At the HISS level, InZnY$_2$ (space group P4/mmm) (-1.2% uniaxial strain parallel to [001]) shows a theoretical energy gap of 0.00 eV. According to DFT-LDA, CdGaAsSe (space group R3m) has a cell volume per atom of 24.5 Å³/atom. At the DFT-LDA level, CuAgF$_6$ (space group P312) shows a maximum spin magnetic moment on a single atom of 0.000 Bohr magnetons. At the rVV10 level, VS$_2$ (space group R$\bar{3}$m) shows a net spin moment of 0.19 Bohr magnetons per atom. At the hybrid DFT (HSE06) level, B$_4$N$_2$AsP (space group Pm) (remark: doubtful: the cell and its end members may not have kept one structure) shows a ΔH$_{mix}$ relative to B$_2$NP (Pmn21) and B$_2$NAs (Pmn21) of 7.277 meV atom⁻¹. According to DFT (r2SCAN), In$_3$BP$_4$ (space group R3m) (with the lattice vectors of Ga$_3$BP$_4$) (remark: without LO-TO splitting) has a top zone-centre optical mode of 844 1/cm. At the DFT (r2SCAN) level, Li6YLuAs4 (space group #12) (+1% biaxial strain in the (100) plane) shows a theoretical lowest direct bandgap of 0.475 eV. According to DFT (r2SCAN), InSc$_2$N$_3$ (space group P$\bar{3}$m1) (+0.5% uniaxial strain parallel to [0001]) has a minimum optical phonon frequency ω$_{min}$ at the Γ point (imaginary modes negative) of 122.4 1/cm, a lattice thermal conductivity (κ$_{xx}$ + κ$_{yy}$ + κ$_{zz}$)/3 at room temperature of 13.60 W/(m K), an in-plane (⊥ c) lattice thermal conductivity at room temperature of 15.04 W/(m K), a κ$_L$ along the c axis at room temperature of 10.70 W/(m K) and a direction-averaged lattice contribution to the thermal conductivity at room temperature with every element isotopically pure of 13.61 W/(m K). According to DFT (r2SCAN), CuNa$_4$NCl$_2$ (space group Immm) has an enthalpy of formation of -1.03 eV/atom. At the r2SCAN+SOC level, InSn (space group P4/mmm) (+2% uniaxial strain along [100], other dimensions held) shows a density of states within about 0.2 eV of the Fermi energy of 0.501 states/eV per atom, a Fermi velocity averaged over the Fermi surface of 11.54 10⁵ m/s and a tension-positive uniaxial stress of 1.609 GPa. At the optB88-vdW level, In$_4$GaAs$_2$Bi$_3$ (space group R3m) (remark: doubtful: it includes the strain energy of another functional's geometry) shows an enthalpy of formation of -0.02 eV/atom. According to DFT (r2SCAN), Mg2Si (space group Fm-3m) (-1.5% biaxial strain in the (110) plane) has a minimum optical phonon frequency ω$_{min}$ at the Γ point (imaginary modes negative) of 267.2 1/cm.